Calculated properties

| Crystal | System | Theory | Remark | Initial-state ΔBE(In 1s) vs. the In mean in the defect-free film [eV] | ΔE_B(In 1s, initial state) with respect to the same site in the defect-free cell [eV] |
|---|---|---|---|---|---|
| amorphous InGaZnO4 of low density (4.75 g/cm³) | In atom (bonded to 5 O; 3.41 Å from the defect) at interstitial H (charge -1; as H on metal; nearest metals Zn at 1.7 Å, In at 1.9 Å, In at 3.4 Å, Zn at 3.5 Å and Ga at 3.5 Å) | DFT-r2SCAN | not checked against measurements; a learned potential made the glass; usually not the lowest form at this charge; includes a lasting rearrangement of the glass; without the cell's charged background, about 0.2 eV higher per unit of positive charge; with the core hole its sign may differ | -0.35 | 0.10 |